Calculated properties

| Crystal | System | Functional | Remark | Result |
|---|---|---|---|---|
| gaseous BMe2(dmp) | name: (3-dimethylaminopropyl)dimethylborane | ωB97M-V//ωB97X-D3(BJ) | - | ΔE_relax (cation, neutral geometry → cation geometry) -1.23 eV |
| gaseous Mg(OH)(hfac) | name: (hexafluoroacetylacetonato)(hydroxo)magnesium | ωB97M-V//ωB97X-D3(BJ) | - | ΔE_relax (cation, neutral geometry → cation geometry) -0.43 eV; energy of the optimised anion relative to the vertically formed anion -0.50 eV |
| gaseous IrCp(vtms)(CO) | name: carbonyl(cyclopentadienyl)(vinyltrimethylsilane)iridium | ωB97M-V//ωB97X-D3(BJ) | - | ΔE_relax (cation, neutral geometry → cation geometry) -0.63 eV |
| gaseous YH(NEtMe)2 | name: bis(ethylmethylamido)hydridoyttrium | ωB97M-V//ωB97X-D3(BJ) | - | E(cation, rearranged minimum) − E(cation, neutral geometry) -0.68 eV; energy of the optimised anion relative to the vertically formed anion -0.25 eV |
| gaseous Ti(SiMe3)(OMe)3 | name: trimethoxo(trimethylsilyl)titanium | ωB97M-V//ωB97X-D3(BJ) | - | E(cation, rearranged minimum) − E(cation, neutral geometry) -2.50 eV |
| gaseous LaH(NMe2)2 | name: bis(dimethylamido)hydridolanthanum | ωB97M-V//ωB97X-D3(BJ) | - | ΔE_relax (cation, neutral geometry → cation geometry) -0.72 eV; energy of the optimised anion relative to the vertically formed anion -0.09 eV |
| gaseous Mn(EtCp)(OH) | name: (ethylcyclopentadienyl)(hydroxo)manganese | ωB97M-V//ωB97X-D3(BJ) | spin-contaminated | ΔE_relax (cation, neutral geometry → cation geometry) -0.34 eV; energy of the optimised anion relative to the vertically formed anion -0.21 eV |
| gaseous Sb(OH)(OiPr)2 | name: hydroxodiisopropoxoantimony | ωB97M-V//ωB97X-D3(BJ) | - | ΔE_relax (cation, neutral geometry → cation geometry) -0.57 eV |
| gaseous NbF4(OtBu) | name: (tert-butoxo)tetrafluoroniobium | ωB97M-V//ωB97X-D3(BJ) | - | adiabatic minus vertical energy of the cation (relaxed cation is a loose complex of fragments) -2.07 eV; energy of the optimised anion relative to the vertically formed anion -0.94 eV |
| gaseous Sc(OH)(OiPr)2 | name: hydroxodiisopropoxoscandium | ωB97M-V//ωB97X-D3(BJ) | - | ΔE_relax (cation, neutral geometry → cation geometry) -0.70 eV |